Calculations on C_O-F complex near the a-SiO2/a-InGaZnO4 interface (within non-crystalline InGaZnO4, 5.4 Å from interface no. 1) with r2SCAN meta-GGA (remark: one site in one model; includes a wider rearrangement of the stack; a lower state of another sort isn't counted; an unsure charge correction; not checked against measurements) yield a binding energy of F relative to interstitial F at 5.1 Å into the amorphous InGaZnO4, positive for bound, E_F at the a-InGaZnO4 VBM of 3.03 eV and an energy to release F to an interstitial site 5.1 Å into amorphous InGaZnO4, Fermi level at mid-gap of amorphous InGaZnO4 of 3.03 eV.